When SrCaO2 (space group R-3m) (-1% biaxial strain in the (0001) plane) is calculated with r2SCANh, the computed band gap is 4.71 eV.
When Nb2GaAlO8 (space group #8) (uniaxially strained by +0.5% along [001]) is calculated with HSE06, the computed band gap is 5.03 eV.